First-principles data

CdZn5Mg2Se8 (I-4m2), widely separated impurity pair by MS0 -> theoretical width of the largest electronic gap close to E_F 1.975 eV, theoretical gap between the highest occupied and lowest unoccupied levels 1.975 eV
CaSb2O4 (C2/m), neutral interstitial hydrogen atom, 28-atom simulation cell by rVV10 (remark: doubtful: the cell isn't fully relaxed) -> theoretical width of the largest electronic gap close to E_F 2.131 eV, theoretical gap between the highest occupied and lowest unoccupied levels 0.000 eV
Zn2Hg2Se3Te (R3m), sulfur replacing tellurium, 1/4 substitution by HSE -> theoretical width of the largest electronic gap close to E_F 0.273 eV, theoretical gap between the highest occupied and lowest unoccupied levels 0.273 eV
HfZr3S4Se4 (P3), As substituting for S (next to 1 Hf and 2 Zr), 1 in 12 by rVV10 -> theoretical width of the largest electronic gap close to E_F 0.446 eV, theoretical gap between the highest occupied and lowest unoccupied levels 0.000 eV